formula & method & result \\
\hline
1.9 nm HfO$_{2}$ film on 0.7 nm SiO$_{2}$ with a top electrode of NbC, 3 N in the oxygen atomic layer and 4 Ga in the contact layer & our DFT code (LDA) & threshold voltage 0.626 V; log10 of the gate leakage -6.29 A/cm²; effective work function 4.83 eV; work of separation 5.06 J/m² \\
TiN on 2.4 nm HfO2 and 0.7 nm SiO2, cap plane with 1 Sc, contact plane with 4 W, second plane with 2 O & our DFT code (r2SCAN) & threshold voltage 0.139 V; log10 of the gate leakage -5.83 A/cm²; channel charge 7.84 10¹²/cm²; effective work function 4.35 eV \\
ZrN-gated HfO$_{2}$/SiO$_{2}$ bilayer (1.8 nm/0.7 nm) containing 1 cap-plane Zr, 3 oxygen-plane N, 2 contact-plane Hf, 2 contact-plane Sc and 2 second-plane C atoms & drift-diffusion with the PBEsol barrier (HSE06 oxide band edges) & threshold voltage -0.237 V \\
HfN electrode on a bilayer dielectric of 2.1-nm-thick HfO$_{2}$ and 0.5-nm-thick SiO$_{2}$ with 1 carbon and 2 nitrogen atoms in the oxygen plane & our DFT code (LDA) & threshold voltage 0.0381 V; log10 of the gate leakage -2.89 A/cm²; channel charge 11.9 10¹²/cm²; effective work function 4.24 eV; work of separation 8.89 J/m² \\
TaC–HfO$_{2}$–SiO$_{2}$ heterostructure with 2.1 nm of HfO$_{2}$, 0.5 nm of SiO$_{2}$ and an oxygen plane hosting 2 N & our DFT code (LDA) & threshold voltage 0.167 V; log10 of the gate leakage -3.46 A/cm²; channel charge 9.39 10¹²/cm²; effective work function 4.37 eV; work of separation 6.18 J/m² \\
MoC on 1.2 nm HfO2 and 0.4 nm SiO2, cap plane with 2 Al, oxygen plane with 1 N & our DFT code (r2SCAN) & threshold voltage 0.146 V; channel charge 13.5 10¹²/cm²; effective work function 4.33 eV \\
SiO$_{2}$(0.5 nm)/HfO$_{2}$(2.6 nm)/WC heterostructure whose capping and oxygen planes respectively contain 1 Y and 1 C atoms & VASP (PBE) & threshold voltage 0.0582 V; log10 of the gate leakage -5.16 A/cm²; channel charge 10.4 10¹²/cm²; effective work function 4.26 eV \\
NbN/HfO$_{2}$/SiO$_{2}$ structure (t_HfO$_{2}$ = 1.4 nm, t_SiO$_{2}$ = 0.8 nm) containing 1 cap-plane Al, 3 O-plane N, 4 contact-plane Re and 4 second-plane C atoms & VASP (PBE) & threshold voltage 0.485 V; log10 of the gate leakage -3.56 A/cm²; channel charge 3.02 10¹²/cm²; effective work function 4.69 eV \\
TiC gate on 3 nm HfO$_{2}$ over a 0.7 nm SiO$_{2}$ interlayer (3 O-plane and 4 contact-plane sites vacant, 2 O incorporated in the second plane) & our DFT code (r2SCAN) & threshold voltage 0.146 V; log10 of the gate leakage -8.53 A/cm²; channel charge 6.98 10¹²/cm²; effective work function 4.37 eV \\